{"formula": "Al3PAs2 (100)", "sg": "#119", "case": "8.0 Å thick film", "xc": "revPBE", "electron affinity χ [eV]": 4.12}